DFT results

Task: estimate the r2SCAN+rVV10 result for NaInSe2 in I4_1/amd.
Answer: heat of formation -0.96 eV/atom

Q: What does r2SCAN+U give for Ti2O3 in P2_1?
A: The net magnetic moment μ is 0.40 μ_B/atom.

Task: estimate the r2SCAN result for CoAlSi in F-43m.
Answer: D_calc 4.67 g/cc, ΔE vs. competing phases 106 meV per atom, atomization energy per atom 4.65 eV/atom and DOS at the Fermi level 0.62 per eV per atom

Q: What does r2SCAN give for K2Na3B3 in Pmmm?
A: The volume is 31.6 A^3/atom.

Q: What does r2SCAN+rVV10 give for CuInAlTe4 in P222_1?
A: The D_calc is 5.40 g/cc, the ΔE vs. competing phases is 24 meV per atom and the atomization energy per atom is 3.29 eV/atom.

Task: estimate the r2SCAN+U result for the (102) surface plane of R-MnO2 (remark: may be polar).
Answer: surface energy σ 1.02 J/m2

Task: estimate the r2SCAN+U result for Co2MnSiO6 in P-1.
Answer: D_calc 4.84 g/cc and ΔE vs. competing phases 68 meV per atom

Q: What does r2SCAN give for Zr6Si in Pbcm?
A: The volume is 21.9 A^3/atom.

Task: estimate the r2SCAN result for CsRuClO6 in P-1.
Answer: calculated electronic band gap 0.00 eV

Q: What does r2SCAN give for HfMnSn2 in Pnnm?
A: The D_calc is 9.60 g/cc, the ΔE vs. competing phases is 32 meV per atom, the atomization energy per atom is 4.22 eV/atom and the DOS at the Fermi level is 0.45 per eV per atom.

Q: What does r2SCAN+rVV10 give for La2AlSe5 in P2_1/m?
A: The heat of formation is -1.81 eV/atom.

Task: estimate the r2SCAN result for Mn3FeC in Pm-3m.
Answer: heat of formation 0.06 eV/atom

Q: What does r2SCAN+rVV10 give for Sn2GeAs4 in P-42_1m?
A: The heat of formation is 0.02 eV/atom.

Q: What does r2SCAN+U give for TiNb2O5 in P-1?
A: The volume is 12.4 A^3/atom.

Task: estimate the r2SCAN result for MgMo2B2 in Cmmm.
Answer: bulk modulus B 178 GPa

Task: estimate the r2SCAN+rVV10 result for Mg5CBi2 in C2/c.
Answer: net magnetic moment μ 0.00 μ_B/atom

Task: estimate the r2SCAN result for CaSi3S2 in R-3m.
Answer: net magnetic moment μ 0.00 μ_B/atom

Task: estimate the r2SCAN result for In2HfO5 in C2/c.
Answer: volume 13.0 A^3/atom

Task: estimate the r2SCAN+U result for Fe6AlTi4O16(AsO4) in C2.
Answer: net magnetic moment μ 0.00 μ_B/atom

Q: What does r2SCAN give for LaMn2PN in Cmcm?
A: The heat of formation is -1.10 eV/atom.

Q: What does r2SCAN give for NiInGe in R3m?
A: The net magnetic moment μ is 0.00 μ_B/atom.

Q: What does r2SCAN+U give for NiSc3O6 in Ibca?
A: The heat of formation is -3.13 eV/atom.

Task: estimate the r2SCAN result for FePdPt in C2/m.
Answer: rigidity modulus 72 GPa and tensile modulus 194 GPa

Q: What does r2SCAN give for LaZrO2 in P-4m2 (remark: the magnetic order is undecided)?
A: The net magnetic moment μ is 0.07 μ_B/atom.

Task: estimate the r2SCAN result for Zn3Ge3N4 in P2.
Answer: volume 13.1 A^3/atom

Q: What does r2SCAN give for Ba2Mg3O5 in Cmcm?
A: The net magnetic moment μ is 0.00 μ_B/atom.

Task: estimate the r2SCAN result for Sc2WN4 in Pbam.
Answer: heat of formation -1.35 eV/atom

Task: estimate the HSE06 result for NaGaSe2 in I4/mcm.
Answer: calculated electronic band gap 2.61 eV

Q: What does rev-vdW-DF2 give for LiSn2As2 in R-3m?
A: The heat of formation is -0.23 eV/atom.

Q: What does r2SCAN+rVV10 give for CuNbO3(CO2) in P-3?
A: The volume is 13.2 A^3/atom.

Task: estimate the r2SCAN+U result for CoWBO6 in P4/nnc.
Answer: D_calc 5.17 g/cc and ΔE vs. competing phases 208 meV per atom

Task: estimate the G₀W₀@r2SCAN (with r2SCAN's spin-orbit coupling added) result for Sr5GeSb2 in Pnma.
Answer: calculated G0W0+SOC direct band gap 0.98 eV and calculated ΔE_g (direct minus fundamental, SOC-corrected G0W0) 0.00 eV